[rVV10] trigonal HgAlSCl (P3m1, #156): volume = 26 Å³ per atom
[r²SCAN] hexagonal Zr₂CTe (P6₃/mmc, #194): density = 7.330 g/cm³, mean distance to the nearest neighbour = 2.519 Å, lattice constant a = 3.562 Å, lattice constant c = 13.28 Å, mean distance from the C site to its 6 nearest neighbours = 2.369 Å
[evGW0@PBEsol] trigonal magnesium zinc telluride MgZn₅Te₆ (P3m1, #156), +1.6% (101̄0) biaxial strain: calculated smallest direct gap = 2.224 eV
[PET-OMat-S (machine-learned potential)] tetragonal Nb-Au-Zn compound NbAu₂Zn₃ (P4/mmm, #123): elastic constant C44 = 56.55 GPa, Poisson's ratio (Hill average) = 0.360, longitudinal speed of sound in a polycrystal = 3.842 km/s, transverse speed of sound in a polycrystal = 1.798 km/s, elastic Debye temperature = 238.1 K